First-principles data

Task: estimate the RPBE result for Cu replacing Al in Mo3Al intermetallic (space group Pm-3n) (remark: not checked against measurements).
Answer: relative formation energy of Cu (most stable site = 0) under extreme Mo-rich conditions, at which a native defect forms at no energy cost 0.00 eV, relative formation energy of Cu (most stable site = 0) under extreme Al-rich conditions, at which a native defect forms at no energy cost 0.47 eV and defect formation energy relative to the lowest-energy Cu site, with chemical potentials halfway between their extremes 0.00 eV

Task: estimate the r2SCAN ΔSCF on r2SCAN+rVV10 geometries result for an F atom (bonded to Hf of the surface) of reacted hexafluorobutadiene (split into C4F5 (on Hf and O) and F (on Hf)) on HfO2(-111) (monoclinic, clean surface) (surface coverage 0.76 nm⁻²) (remark: its lab check passed, but had no case like this; other products may be lower).
Answer: F 1s core-level binding energy (CLBE, from the surface's pre-adsorption vacuum level, aligned to one measured peak) 688.75 eV

Task: estimate the PBEsol on r2SCAN+rVV10 geometries result for rutile-type TiO2 ((110) film at -0.5% biaxial strain, space group Imma, the ideal rutile cell's axes a ≤ b) (remark: not checked against measurements; its symmetry isn't settled).
Answer: average a-axis dynamical effective charge of titanium 6.28 e, average Ti Born charge Z* parallel to b 6.28 e, site-averaged BEC of Ti along c 7.63 e, average a-axis dynamical effective charge of oxygen -3.14 e, average O Born charge Z* parallel to b -3.14 e and site-averaged BEC of O along c -3.81 e

Task: estimate the r2SCAN+rVV10 result for the reaction As-As + H2O → As-OH + H-As of one molecule with one As-As bond in amorphous As2Se3 (at one 2.55 Å bond picked as typical, with the attacked As bonded to 2 Se and 1 As, and the leaving As to 2 Se and 1 As at angles of 101° and 103° to the bond) (remark: this method missed its lab check on reaction energies; a learned potential made the glass; the attacked bond doesn't fully break).
Answer: ΔG_rxn (25 °C, each gas at 1 bar) 1.51 eV, ΔG_rxn (400 °C, each gas at 1 bar) 2.09 eV and ΔG_rxn (900 °C, each gas at 1 bar) 2.80 eV

Q: What does r²SCAN give for L12 PdCu3 (space group Pm-3m) (DFT-r2SCAN optimised crystal structure)?
A: The areal ballistic conductance for transport normal to the (001) plane is 0.886 ×10¹⁵ S/m², the areal ballistic conductance for transport normal to the (110) plane is 0.958 ×10¹⁵ S/m² and the areal ballistic conductance for transport normal to the (111) plane is 0.933 ×10¹⁵ S/m².

Q: What does transition-state theory on r2SCAN+rVV10 give for H2 adsorbed on a full inhibitor layer of HCOOH (bound by HCOOH → CHO2* + ½ H2; 7.6 per nm²) on pristine Ru(0001) (A = 1.57 nm² per cell) (remark: this method missed its lab check on layers' densities and losses)?
A: The Arrhenius activation energy of molecular desorption at 250 °C is 0.29 eV, the log10 of the pre-exponential factor for molecular desorption in s⁻¹ at 250 °C is 15.3, the log10 of the rate coefficient for molecular desorption in s⁻¹ at 150 °C is 11.8, the log10 of the rate coefficient for molecular desorption in s⁻¹ at 250 °C is 12.5 and the log10 of the rate coefficient for molecular desorption in s⁻¹ at 350 °C is 12.9.

Task: estimate the CCSD(T)//ωB97X-D3(BJ) result for the gas-phase dissociative ionization e⁻ + GeH2Me → GeH2 + CH3⁺ + 2 e⁻ (remark: not checked against measurements).
Answer: thermochemical onset at 0 K 11.95 eV

Q: What does r²SCAN give for a Si interstitial in zinc-blende Si0.5Ge0.5 (an ordered alloy, charge 0, C1 symmetry, local vibrational mode: the 2nd highest of 4)?
A: The harmonic vibrational frequency is 458 cm^-1, the harmonic mode frequency ω (64-site supercell, Brillouin zone sampled at one point) is 445 cm^-1 and the ω_harm (defect ²⁸Si → ³⁰Si) is 451 cm^-1.

Task: estimate the optB88-vdW//r2SCAN+rVV10 result for the reaction [C4H10O3P]* + Ru(chd)(CO)3 → [C4H10O3P]Ru(chd)(CO)2* + CO (Ru(chd)(CO)3 = tricarbonyl(1,3-cyclohexadiene)ruthenium) at a full inhibitor layer of butylphosphonic acid (bound by BuPO3H2 + OH* → PC4H10O3* + H2O; 3.4 per nm²), less one molecule per cell, on amorphous SiO2 surface with an OH density of 4.1 nm⁻² (A = 1.45 nm² per cell) (remark: not checked against measurements; one patch of a glass that a learned potential made; the slab has a lower form).
Answer: energy change of reaction from isolated reactants to adsorbed products 0.15 eV and overall reaction energy, separated reactants to separated products 0.43 eV

Q: What does HSE06 on r2SCAN geometries give for an In atom (bonded to 5 O; 3.44 Å from the defect) at an O vacancy (charge +2; the missing O was bonded to 1 In and 2 Ga; nearest metals In at 1.9 Å, Ga at 2.0 Å, Ga at 2.1 Å, In at 3.3 Å and In at 3.4 Å) in amorphous In-Ga-O with In:Ga = 1:2 (remark: such values missed their lab check, which had only other elements; a learned potential made the glass; includes a lasting rearrangement of the glass)?
A: The ¹¹⁵In C_Q is -224 MHz.

Q: What does RPBE give for the N-terminated rock-salt TaN(111) / bcc W(110) junction (stacking from bottom to top, 5:6 coincidence cell, strain ≤ 1%, close-packed rows rotated by 19° from one crystal to the next) (remark: the same calculation in r2SCAN missed its lab check; an idealized interface)?
A: The work of adhesion W_ad of the TaN (lower)/W (upper) interface is 1.88 J/m2.

Task: estimate the rev-vdW-DF2 result for substitutional defect Sb_Se in an unsupported 2H-WSe2 sheet one monolayer thick (remark: a lower bound, as the guest's own compounds aren't counted; not checked against measurements).
Answer: formation energy of the neutral defect (W-rich, Sb from solid Sb) 1.45 eV and formation energy of the neutral defect (Se-rich, Sb from solid Sb) 2.19 eV